Computed values

Formula  Symmetry  System  Functional  Remark  Result
TiSn$_2$S$_3$Se$_3$  R3, no. 146  uniaxial strain ∥ [11$\bar{2}$0]: +2%, transverse dimensions constant  rev-vdW-DF2  -  energy relative to the unstrained cell 2.687 meV/atom; uniaxial stress, positive in tension 1.897 GPa
GeSiO4  P-421m  +1.6% biaxial strain in the (100) plane, other dimensions held  MACE-MPA-0 (machine-learned potential)  -  energy relative to the unstrained cell 8.723 meV/atom; mean in-plane stress, positive in tension 9.545 GPa
RhSn2  I4/mcm  +1% biaxial strain in the (001) plane  GGA-PBEsol  doubtful  energy relative to the unstrained cell 2.605 meV/atom
SnGeO4  Cmmm  +2.4% biaxial strain in the (100) plane, other dimensions held  rigid-ion Morse (force field)  -  energy relative to the unstrained cell 20.31 meV/atom; mean in-plane stress, positive in tension 11.99 GPa
COS  R3m, no. 160  biaxially strained by +2% in the (10$\bar{1}$0) plane  r2SCAN+rVV10  -  energy relative to the unstrained cell 0.419 meV/atom; mean in-plane stress, positive in tension 0.420 GPa
Ti$_4$CoCu$_8$Al$_3$  P4/mmm, no. 123  biaxially strained by -1.6% in the (001) plane  r²SCAN  doubtful  energy relative to the unstrained cell 2.917 meV/atom; mean in-plane stress, positive in tension -2.271 GPa
AgInTeS  I2$_1$2$_1$2$_1$, no. 24  uniaxial strain ε = -2% along [100]  PET-MAD-S 1.6+D3(BJ) (machine-learned potential)  -  energy relative to the unstrained cell 0.550 meV/atom; uniaxial stress, positive in tension -0.303 GPa
CaWO$_4$  I4$_1$/a, no. 88  uniaxial strain ∥ [001]: +3%, transverse dimensions constant  MACE-MPA-0 (machine-learned potential)  -  energy relative to the unstrained cell 3.993 meV/atom; uniaxial stress, positive in tension 3.121 GPa
CoPd4Ni2Cu  P4mm  -1% biaxial strain in the (001) plane  SevenNet-0 (machine-learned potential)  -  energy relative to the unstrained cell 0.831 meV/atom; mean in-plane stress, positive in tension -1.014 GPa
CdHg3S4  R3m  +0.8% uniaxial strain along [1-100]  PBEsol+D3(BJ)  -  energy relative to the unstrained cell 0.169 meV/atom; uniaxial stress, positive in tension 0.276 GPa
MnPt$_2$Co$_3$  C2/m, no. 12  uniaxial strain ∥ [010]: +1.5%, transverse dimensions constant  PET-OMat-S (machine-learned potential)  -  energy relative to the unstrained cell 1.754 meV/atom; uniaxial stress, positive in tension 3.283 GPa
V5Ru4Co  P4/mmm  -1.5% biaxial strain in the (001) plane  PET-OMat-S (machine-learned potential)  -  energy relative to the unstrained cell 3.603 meV/atom; mean in-plane stress, positive in tension -2.824 GPa
WGeO$_4$  Pnna, no. 52  +2% (001) biaxial strain, out-of-plane dimension fixed  PET-MAD-S 1.6 (machine-learned potential)  -  energy relative to the unstrained cell 6.293 meV/atom; mean in-plane stress, positive in tension 3.684 GPa
Pb7SSe4Te2  R-3m  -0.8% uniaxial strain along [11-20]  r²SCAN  -  energy relative to the unstrained cell 0.348 meV/atom; uniaxial stress, positive in tension -0.446 GPa
Mg$_2$ZnCoF$_8$  P$\bar{1}$, no. 2  shear strain of +3.38% between the [100] and [001] directions  PET-OMat-S (machine-learned potential)  -  energy relative to the unstrained cell 2.887 meV/atom; shear stress 2.326 GPa
CuGeSiP$_3$  Cm, no. 8  biaxially strained by -2.25% in the (100) plane  PET-OMat-S (machine-learned potential)  -  energy relative to the unstrained cell 10.74 meV/atom; mean in-plane stress, positive in tension -4.090 GPa